Calculated properties

clean Si(001)-(2×1) surface with Ge as the topmost atomic layer, reaction SiHCl3(g) → SiHCl2* + Cl* (dissociative adsorption; the two halves go to the two atoms of one dimer) at whichever two nearby dimer atoms give the lowest path (bare Ge and bare Ge), lateral cell area of 2.36 nm² | RPBE//r²SCAN+rVV10 (remark: not checked against measurements) | E_ads before reaction (negative = bound) 0.15 eV | overall reaction energy, from the separated reactants to the product -0.68 eV
amorphous indium-zinc oxide (1:3 In:Zn), In atom (bonded to 4 O; 3.05 Å from the defect) at interstitial H (charge -1; as H on metal; nearest metals Zn at 1.7 Å, Zn at 1.7 Å, Zn at 2.6 Å, In at 3.0 Å and Zn at 3.1 Å) | r2SCAN (remark: not checked against measurements; a learned potential made the glass; usually not the lowest form at this charge; includes a lasting rearrangement of the glass; without the cell's charged background, about 0.2 eV higher per unit of positive charge; with the core hole its sign may differ) | initial-state In 1s core-level binding energy shift relative to the In average in the defect-free film 0.43 eV | In 1s BE shift (initial state only, same atom, defective minus pristine) 0.14 eV
oxygen vacancy near the a-HfO2/a-Al2O3 interface, interface 2, depth 1.9 Å into a-Al2O3, CN(Al) = 3, CN(Hf) = 1 | HISS (remark: one site in one model; a nearby site is lower; a lower state of another sort isn't counted; not converged with the cell's size; a lower structure may be missing; the same calculation in HSE06 missed its lab check) | (+2/0) charge transition level above the VBM of amorphous HfO2 4.37 eV
interstitial H in amorphous In-Ga-Zn oxide (In:Ga:Zn = 3:2:1), mean over sites | HSE06 (relaxed in HSE06) (remark: a learned potential made the glass; not checked against measurements; leaves out levels buried in the valence band, so may be too shallow; some of its traps are shallow in r2SCAN, and may ionise in a larger cell) | filled Kohn-Sham defect level relative to the conduction band minimum (charge -1, as a hydroxyl beside two trapped electrons) -0.88 eV